Computed values

* Zr3Ag5 in P4/mmm: r2SCAN interband ε2 at 3 eV 9.6, interband ε2 at 5 eV 5.9
* BaCuAl₂ in R3̄m: r2SCAN interband ε2 at 0.5 eV 27, interband ε2 at 0.75 eV 17, interband ε2 at 1 eV 16, interband ε2 at 1.25 eV 14, interband ε2 at 1.5 eV 11, interband ε2 at 2 eV 11
* Cr₄InGeN₂ in P6̄m2: r2SCAN interband ε2 at 3 eV 16, interband ε2 at 5 eV 9.5
* Nb₄ZnB in P4/mcc: r2SCAN interband ε2 at 0.5 eV 63, interband ε2 at 0.75 eV 51, interband ε2 at 1 eV 49, interband ε2 at 1.25 eV 40, interband ε2 at 1.5 eV 37, interband ε2 at 2 eV 28
* MgNi₄P₂ in R3̄m: r2SCAN interband ε2 at 0.5 eV 81, interband ε2 at 0.75 eV 39, interband ε2 at 1 eV 19, interband ε2 at 1.25 eV 12, interband ε2 at 1.5 eV 9.2, interband ε2 at 2 eV 17
* Y2RuIrGa4 in Amm2: r2SCAN interband ε2 at 3 eV 12, interband ε2 at 5 eV 8.9
* BaCaPt₂Sn₄ in Amm2: r2SCAN interband ε2 at 3 eV 13, interband ε2 at 5 eV 6.8
* MgZrAu₂Zn₂ in P3̄m1: r2SCAN interband ε2 at 3 eV 10, interband ε2 at 5 eV 8.1